Simulation summary

PBEsol at r2SCAN's lattice gives Ga on In's site next to interstitial O in bixbyite In2O3 (Ia-3) (charge 0, C1 symmetry) an O-O bond distance at the defect site of 1.477 angstrom.
PBEsol at r2SCAN's lattice predicts that interstitial O in monoclinic HfO2 (P21/c) (charge 0, at a 3-fold site of O, C1 symmetry) has an O-O bond distance at the defect site of 1.477 angstrom.